{"compound": "am-SiO2 with a surface OH concentration of 4.1 per nm²", "system": "Si atom (bonded to 2 F, and to O of the surface) of intact adsorbed SiF2, adsorbed at an areal density of 0.69/nm²", "method": "PBEsol ΔSCF on r²SCAN+rVV10 geometries", "remark": "not checked against measurements; one small patch, and a learned potential made the glass; the surface is metastable, as it has a lower form; at best metastable, as a reacted form is lower", "ΔEB(Si 2p3/2) relative to Si bound to 2 F in SiF2(g) [eV]": -2.28}
{"compound": "adsorbate-free Mo (110) facet", "system": "Si atom (in C3H9Si; bonded to 3 C, and to 3 Mo of the surface) of the adsorbed product of the step SiMe3(NMe2) → SiMe3* + NMe2*, adsorbed at an areal density of 0.89/nm²", "method": "PBEsol ΔSCF on r²SCAN+rVV10 geometries", "remark": "not checked against measurements; the product may have lower forms", "core-level Si 2p3/2 binding-energy shift (relative to Si bonded to N and 3 C in gaseous SiMe3(NMe2), after adding the adsorbate-free surface's work function) [eV]": -1.20}